* orthorhombic Au6Ag5Cu (001) in Immm, 12.1 Å thick: HSE12s (remark: doubtful) density of states N(E) averaged over approximately E_F ± 0.2 eV 0.261 states/eV per atom
* rhombohedral In6Sn7 (0001) in R-3m, 10.1 Å thick: r²SCAN density of states N(E) averaged over approximately E_F ± 0.2 eV 0.491 states/eV per atom